DFT results

[r2SCAN+rVV10] PbRbCsBr4 in I4mm: V/N = 42.8 Å³/atom
[DFT-r2SCAN] RuBaTeO6 in P312: V/N = 15.4 Å³/atom